Simulation summary

| compound | symmetry | system | expt. | theory | remark | result |
|---|---|---|---|---|---|---|
| amorphous SiO₂ terminated with free OH groups at 1.4 per nm² | - | etch step (*O)3Si(OH) + HF(g) → (*O)3SiF + H2O(g) (HF replacing OH), at the Si that starts bonded to O at 1.62, O at 1.63, O at 1.65 and O at 1.66 Å, whose 1.62 Å bond breaks, 1.45 nm² cell | - | HSE06-D3(BJ)//r2SCAN+rVV10 | r2SCAN+rVV10 missed its lab check on barriers; one patch of a glass that a learned potential made; one site of one small amorphous model; the surface is metastable, as it has a lower form | activation energy from the adsorbed state 1.05 eV; transition-state energy minus the sum of the isolated reactant energies 0.62 eV; transition-state energy relative to the adsorbed products 1.02 eV |
| gaseous ReO3H | - | name: hydridotrioxorhenium | - | ωB97M-V//ωB97X-D3(BJ) | - | Re 5d character of the excess-electron orbital in the relaxed anion 53 %; O 2p character of the excess-electron orbital in the relaxed anion 43 %; weight of the relaxed anion's excess-electron orbital outside the span of the occupied free-atom shells 4 %; √⟨r²⟩ of the excess-electron orbital at the anion's equilibrium structure 1.5 Å |
| gaseous MgCp(SMe) | - | name: (cyclopentadienyl)(methanethiolato)magnesium | - | ωB97M-V//ωB97X-D3(BJ) | - | S 3p component of the MO emptied upon vertical ionization 90 %; H 1s component of the MO emptied upon vertical ionization 5 %; C 2p component of the MO emptied upon vertical ionization 4 %; RMS radius of the orbital vacated by vertical ionization 1.6 Å |
| bare Ru(0001) surface | - | reaction HfCp(NMe2)3 → C11H22HfN3* + H* (by C-H scission; HfCp(NMe2)3 = (cyclopentadienyl)tris(dimethylamido)hafnium) at a full inhibitor layer of ethanol (bound by EtOH → C2H5O* + ½ H2; 5.7 per nm²), 1.57 nm² cell | - | optB88-vdW//r2SCAN+rVV10 | not checked against measurements; an unconfirmed saddle; the inhibitors move aside, over an unknown barrier | transition-state level, with the zero of energy at the separated reactants 0.97 eV; activation barrier from the adsorbed state 1.79 eV; transition-state destabilization by the inhibitor (positive if raised), inhibited minus uninhibited surface at their respective best sites 3.14 eV |
| SnO2 (P42/mnm) with Nb on 3.12% of the Sn sites (8.6×10²⁰ cm⁻³) | - | periodic array of neutral dopants, at the undoped r2SCAN lattice, no spin-orbit coupling | - | TASK on r2SCAN geometries | not checked against measurements; one dopant per cell can't show mixed charge states; dopant states pin the Fermi level, so the carrier count is an estimate | number of free electrons donated by each dopant atom 0.27 |
| WSi2 | I4/mmm | (101) surface, outer planes as cut: W/Si/Si/W at depths of 0.0/1.0/2.0/3.0 Å, axes: 3.2 × 3.2 × 7.9 Å | WSi2 (I4/mmm): work function = 4.7 eV (approximate mid-value of reported values) | optB88-vdW//rev-vdW-DF2 | not checked against measurements | electron work function 4.24 eV |
| an O vacancy with 2 N in place of 2 O beside it near the interface of amorphous Al2O3 on amorphous InGaZn4O7 | - | 0.2 Å into the amorphous Al2O3 from interface 1 | - | HSE06 | one site in one model; this method missed its lab check | isotropic 67Zn hyperfine splitting constant of the atom bearing the most spin density, in the -1 charge state 389.3 MHz |
| monoclinic HfO2 | P21/c | interstitial Hf, net spin 0 μB at charge 0 and 1 μB at charge -1 | - | HISS | a lower electronic state was found; such values missed their lab check | E(q = 0, R_eq of q = -1) − E(q = 0, R_eq of q = 0) 0.75 eV; Huang–Rhys factor S for relaxation in charge state 0 from the geometry of charge state -1 45; ħΩ (charge 0, 0/-1 configuration coordinate) 11 meV; ħΩ (charge -1, 0/-1 configuration coordinate) 17 meV |
| e + OsOCl → Cl + OsO+ + 2e (dissociative ionization, gas phase) | - | - | - | ωB97M-V//ωB97X-D3(BJ) | not checked against measurements; a ground state's spin is unsure | thermochemical threshold E_th(0 K) 13.59 eV |
| bare TiN(100) | - | C atom (bonded to 2 O and C) of intact adsorbed EtCOOH, coverage 0.86 per nm² | - | PBEsol ΔSCF on r2SCAN+rVV10 geometries | its lab check passed, but had no case like this; at best metastable, as a reacted form is lower | C 1s core-level binding energy relative to E_F (calibrated against one experimental peak) 287.63 eV |
| fluorinated bixbyite In₂O₃(111) with 3.4 F/nm² | - | ligand transfer F* + Sn(acac)2 → acac* + SnF(acac), which hands acac to a top In atom (originally bonded to 3 O and 3 F), 1.78 nm² cell | - | ωB97M-V//r2SCAN+rVV10 | not checked against measurements | reaction energy from the separated reactants to the separated products, in the surface's lowest form found -0.57 eV |
| amorphous In-Ga-Zn oxide (In:Ga:Zn = 4:1:1) | - | In atom (bonded to 5 O; 3.80 Å from the defect) at an O vacancy holding one H (charge +1; as H on metal; the missing O was bonded to 1 In and 2 Ga; nearest metals Ga at 1.8 Å, In at 2.3 Å, Ga at 2.7 Å, In at 3.6 Å and In at 3.6 Å) | - | HSE06 on r2SCAN geometries | such values missed their lab check, which had only other elements; a learned potential made the glass | ¹¹⁵In NMR quadrupolar coupling parameter C_Q -163 MHz |
| the reaction (Cp)* → CHCHCHCHCH* on Al/Rh-terminated RhAl(110) | - | - | - | harmonic transition-state theory on rev-vdW-DF2 | this method missed its lab check on barriers | log10 of the forward rate constant in s⁻¹ at 200 °C -4.2; log10 of the forward rate constant in s⁻¹ at 300 °C -1.2; log10 of the forward rate constant in s⁻¹ at 400 °C 0.8; log10(k_rev/s⁻¹) at 300 °C 7.4 |
| A15 Mo3Os | Pm-3n | r2SCAN structure | - | r2SCAN + Boltzmann transport with a constant relaxation time | this method missed its lab check on Hall coefficients for a constant mean free path; the mean Hall coefficient's sign depends on the scattering that is assumed | weak-field ordinary Hall coefficient at 295 K -0.458 ×10⁻¹⁰ m³/C |
| orthorhombic MoN (molybdenum mononitride) | Pnma, no. 62 | H trapped at a vacancy of N, H next to 6 Mo | - | r2SCAN | - | smallest ħω of the three localized H modes in a rigid host lattice 72 meV; intermediate ħω of the three localized H modes in a rigid host lattice 93 meV; vibrational quantum hν of H in a rigid host (stiffest of three modes) 96 meV |
| beta-Si3N4 | P63/m | O on N's site, charge -2, spin 1/2, on the N site with 3 Si at a mean 1.74 Å, about C1 symmetry, nucleus: N with 3 Si at 1.71 to 1.82 Å, 4.45 Å from the atom with the most spin | - | HSE06 | this charge is never the stable one | ¹⁴N isotropic hyperfine coupling constant 25.4 MHz; ¹⁴N anisotropic hyperfine constant b (A∥ = a + 2b) 2.11 MHz; ¹⁴N nuclear quadrupole coupling constant -2.07 MHz; EFG asymmetry parameter η 0.05; Voronoi spin population of the atom 0.048 electrons; s-orbital spin population in the atom's PAW sphere 0.008 electrons |
| amorphous indium gallium zinc oxide with an atomic ratio of In:Ga:Zn = 2:1:3 | - | O atom (bonded to 2 In and 2 Zn; 2.80 Å from the defect) at interstitial H (charge -1; as H on metal; nearest metals Zn at 1.7 Å, In at 2.0 Å, Zn at 3.0 Å, In at 3.0 Å and Zn at 3.5 Å) | - | r2SCAN | such values missed their lab check; a learned potential made the glass; usually not the lowest form at this charge | ¹⁷O quadrupole coupling C_Q (eQV_zz/h) 3.12 MHz; EFG asymmetry parameter η 0.33 |
| monoclinic zirconium dioxide | - | Ru_Zr, net spin 0 μB at charge -2 and 1 μB at charge -3 | - | r2SCAN | a lower electronic state was found; one charge is never the lowest (negative U); one charge would lose its carrier to a band; the host also self-traps holes; such energies were too low in their lab check | vertical optical emission energy, defect to valence band, charge -3 before capture 2.01 eV |
| Si–H oxidation in Si(SiH₃)(OH)₂–H (Si cluster model) by H₂O₂(aq) | - | 3 further explicit waters, etchant at 1 mol/L, an alternative to the lowest path found, multistep oxidation | - | PBE0-D3(BJ)/SMD//B3LYP-D4 | this method missed its lab check | ΔG‡(25 °C, largest rise from reactants or any earlier minimum) 99.3 kJ/mol |
| gas-phase reaction Sb(OiPr)3 + NH3 → Sb(NH2)(OiPr)2 + iPrOH | - | - | - | r2SCAN-D4//PBE0-D3(BJ) | not checked against measurements | molar enthalpy of reaction, Δ_rH_m, at 298 K 36.1 kJ/mol |
| bare W(110) surface | - | bis(ethylbenzene)molybdenum adsorbed on a full inhibitor layer of acetylacetone (enol) (bound by Hacac → C5H7O2* + ½ H2; 2.7 per nm²), less one molecule per cell,, 1.48 nm² cell | - | transition-state theory on rev-vdW-DF2//r2SCAN+rVV10 | not checked against measurements; with estimated vibrations | Arrhenius activation energy of molecular desorption at 250 °C 0.98 eV; base-10 logarithm of the rate constant for desorption of the intact molecule in s⁻¹ at 150 °C 8.2; base-10 logarithm of the rate constant for desorption of the intact molecule in s⁻¹ at 250 °C 10.5; base-10 logarithm of the rate constant for desorption of the intact molecule in s⁻¹ at 350 °C 12.0 |
| t-Hf₀.₅Zr₀.₅O₂ (100) slab in vacuum (P42/nmc, 8 cation layers) | - | indexed on a 3.6 × 3.6 × 5.2 Å cell, Hf and Zr in alternate planes, at +3% biaxial strain, bare | - | one-shot HSE06 on r2SCAN+rVV10 orbitals and geometries | not checked against measurements; it may have no barrier to the lower form; only metastable | surface energy (mean of both faces, relative to the equally strained crystal) 1.58 J/m^2; energy difference ΔE relative to the undeformed monoclinic (P21/c) bulk crystal 643.2 meV per cation |
| otherwise clean Si(001)-(2×1) surface | - | reaction PH2* → PH* + H* (decomposition of an adsorbed fragment; the group's H moves to a surface Si atom that is two bonds from its site, and its P atom bonds to a surface Si atom that is two bonds from its site) at the two atoms of one dimer (Si-PH2 and Ge-H), 2.36 nm² cell | - | rev-vdW-DF2//r2SCAN+rVV10 | r2SCAN+rVV10 missed its lab check on barriers; a bare dimer is flat rather than buckled in some state; a spin crossing wasn't calculated; its electronic state is in doubt | ΔE‡ 1.21 eV; reverse barrier 1.26 eV |
| non-crystalline InGaZnO₄ formed by cooling at 3 kelvin per picosecond | - | O atom (bonded to 1 In, 2 Ga and 1 Zn; 2.89 Å from the defect) at an O vacancy holding two H (charge 0; as two H on metals; the missing O was bonded to 1 In, 1 Ga and 1 Zn; nearest metals Zn at 2.1 Å, In at 2.1 Å, Zn at 2.7 Å, Ga at 3.0 Å and Ga at 3.1 Å) | - | r2SCAN | such values missed their lab check; a learned potential made the glass; the sign means little, as η is near 1 | ¹⁷O quadrupole coupling C_Q (eQV_zz/h) -2.90 MHz; EFG asymmetry parameter η 0.92 |